Calculated properties

formula	case	functional	remark	net s spin on the atom (in its PAW sphere) [electrons]	net p spin on the atom (in its PAW sphere) [electrons]	net d spin on the atom (in its PAW sphere) [electrons]
low-density a-InGaZnO₄ model with ρ = 5.24 g·cm⁻³	In atom (neighbours O at 2.00, 2.06, 2.11 and 2.14 Å; nearest metal Zn at 2.91 Å; 2.48 Å from the defect) at an O vacancy (charge +1; the missing O was bonded to 2 In and 1 Zn; nearest metals Zn at 1.9 Å, In at 2.3 Å, In at 2.5 Å, Ga at 3.1 Å and Ga at 3.8 Å)	HSE06 on r²SCAN geometries	a learned potential made the glass; this form is never the stable one in HSE06	0.004	0.002	0.002